First-principles data

compound & functional & remark & result \\
\hline
amorphous Al2O3 on Si & dielectric-dependent PBE0 & a learned potential made the glass; this method failed its lab check & calculated insulator gap 7.250 eV \\
HfSeS/Mo$_x$W$_{1-x}$S$_2$ (x = 0.75) vdW heterojunction & r2SCAN+rVV10 with HSE06 band edges & - & electron barrier from the lower sheet into the upper -0.620 eV \\
hexagonal Ti(10$\bar{1}$0)/M'-GdTaO$_4$(010) & r2SCAN+rVV10 & this method failed a lab check: work of separation & work of separation 2.19 J/m² \\
Pd(001) deposited on ZrSiO$_4$(101) (zircon structure) & r2SCAN+rVV10 & this method failed a lab check: a work of adhesion's change between two substrates & work of separation 1.48 J/m²; work of adhesion (at most twice the metal's surface energy) 1.48 J/m²; contact angle 107 degrees \\
cubic Dy$_2$O$_3$(110) on top of rock-salt MgO(100) & r2SCAN+rVV10 with HSE06 band edges & 4f levels left out & valence offset (film less substrate) 0.08 eV; conduction offset (film less substrate) -1.12 eV \\
Sc$_3$Mo/a-ZrO$_2$ & DFT-r2SCAN & a learned potential made the glass; this method failed a lab check: effective work function on HfO₂ & effective work function 3.621 eV \\
orthorhombic Ca$_2$SiO$_4$(100)/rhombohedral KTbS$_2$(10$\bar{1}$4) & r2SCAN+rVV10 & - & work of separation 0.69 J/m²; shortest distance across 2.37 Å; interface dipole -1.30 eV \\
hexagonal MoSe$_2$(0001)/monoclinic Y$_2$SiO$_5$(20$\bar{1}$) & r2SCAN+rVV10 & - & work of separation 0.38 J/m²; shortest distance across 2.75 Å; interface dipole -0.14 eV \\